DFT results

DFT (PBEsol) run on MnO2 in Pnnm, biaxially strained by +1.5% in the (001) plane finished: a-axis lattice constant = 4.402 angstrom, unit-cell parameter b = 4.478 angstrom, unit cell dimension c = 2.803 angstrom, crystallographic density Dx = 5.226 g/cm^3, average distance from each atom to its closest neighbor = 1.870 angstrom, minimum first-shell distance around Mn = 1.870 angstrom [experiment: unstrained MnO2 (phase not stated): density 5026 kg/m³, or 5.026 g/cm³ (298 K)]
r2SCAN meta-GGA run on La2CuN3 in Immm, biaxially strained by +2.4% in the (100) plane finished: a-axis lattice constant = 3.578 angstrom, unit-cell parameter b = 4.019 angstrom, unit cell dimension c = 12.91 angstrom, crystallographic density Dx = 6.859 g/cm^3, average distance from each atom to its closest neighbor = 2.193 angstrom, minimum first-shell distance around Cu = 2.005 angstrom
HSE06 hybrid DFT run on ordered Mg0.25Zn0.75HfN2 in C2 finished: a-axis lattice constant = 6.704 angstrom, unit-cell parameter b = 9.694 angstrom, unit cell dimension c = 6.704 angstrom, crystallographic density Dx = 7.977 g/cm^3, average distance from each atom to its closest neighbor = 2.054 angstrom, conventional unit cell angle β = 90.04 °
r2SCAN meta-GGA run on Rh5Al3 in Cmmm, biaxially strained by +1% in the (010) plane finished: a-axis lattice constant = 6.437 angstrom, unit-cell parameter b = 8.215 angstrom, unit cell dimension c = 4.135 angstrom, crystallographic density Dx = 9.045 g/cm^3, average distance from each atom to its closest neighbor = 2.572 angstrom, minimum first-shell distance around Rh = 2.523 angstrom
HSE06+D3 run on S in Cmcm, at 3 GPa finished: a-axis lattice constant = 9.120 angstrom, unit-cell parameter b = 4.939 angstrom, unit cell dimension c = 3.759 angstrom, crystallographic density Dx = 2.515 g/cm^3, average distance from each atom to its closest neighbor = 1.856 angstrom, minimum first-shell distance around S = 1.856 angstrom [experiment: S (Fddd) at ambient pressure: density 2 g/cm³ (293 K)]
r2SCAN meta-GGA run on ordered Al0.5Ga0.5N in P3m1, 25% unlike-species pairs, P3m1 ordering finished: a-axis lattice constant = 3.146 angstrom, unit cell dimension c = 10.19 angstrom, crystallographic density Dx = 4.744 g/cm^3, average distance from each atom to its closest neighbor = 1.909 angstrom
HSE06 hybrid DFT run on Ag5Se2Cl in C2/m, biaxially strained by +1.6% in the (001) plane finished: a-axis lattice constant = 7.139 angstrom, unit-cell parameter b = 7.281 angstrom, unit cell dimension c = 7.934 angstrom, crystallographic density Dx = 6.637 g/cm^3, average distance from each atom to its closest neighbor = 2.624 angstrom, minimum first-shell distance around Ag = 2.525 angstrom
HSE06 hybrid DFT run on Al2STe2 in Imm2 finished: a-axis lattice constant = 4.142 angstrom, unit-cell parameter b = 12.03 angstrom, unit cell dimension c = 5.957 angstrom, crystallographic density Dx = 3.818 g/cm^3, average distance from each atom to its closest neighbor = 2.375 angstrom